{"compound": "a-InGaO (In:Ga = 1:5)", "system": "Ga atom (bonded to 4 O; 3.22 Å from the defect) at an O vacancy (charge +2; the missing O was bonded to 1 In and 2 Ga; nearest metals Ga at 1.7 Å, Ga at 2.3 Å, In at 2.5 Å, Ga at 3.0 Å and Ga at 3.2 Å)", "method": "LAK on r2SCAN geometries", "remark": "such values missed their lab check; a learned potential made the glass", "quadrupole coupling C_Q of ⁷¹Ga [MHz]": -19.6}
{"compound": "rutile TiO2", "system": "As at an interstitial site, under the most favourable growth conditions for the dopant, Δμ_As = 0 eV relative to the elemental phase", "method": "r2SCAN with HSE06 band edges", "remark": "a lower state may be missing; not checked against measurements", "formation energy with Fermi level at valence band top (charge +3) [eV]": -4.74}
{"compound": "Ge", "space_group": "Fd-3m", "system": "C on Ge's site at the 90° Shockley partial, Burgers vector 1/6⟨112⟩, line along ⟨110⟩, glide plane (111), core structure: glide set, with the single-period reconstruction, one defect per 16.1 Å of line", "method": "r2SCAN meta-GGA", "remark": "this method missed its lab check in Si", "binding energy to the dislocation (positive if they attract, charge 0) [eV]": 0.82}
{"compound": "amorphous HfO2 and amorphous SiO2 between TiN(001) electrodes with 1.7 more O per nm²", "system": "N atom (bonded to 6 Ti at 2.09 to 2.17 Å; 2.9 Å from the defect's centre; 2.1 Å into the electrode from the electrode's outer plane against the amorphous HfO2) at O on N's site (in the electrode's outer plane against the amorphous HfO2) in a stack", "method": "LAK ΔSCF on r2SCAN geometries", "remark": "atoms' shifts narrowly missed their lab check; one small model of the interface; the stack has a lower, rebuilt form", "core-level N 1s binding-energy shift (relative to the same atom without the defect) [eV]": 0.08}